* demicheleite-(Cl) (bismuth sulfochloride) (Pnma, orthorhombic): AM05 conduction-band effective mass 0.71 m_0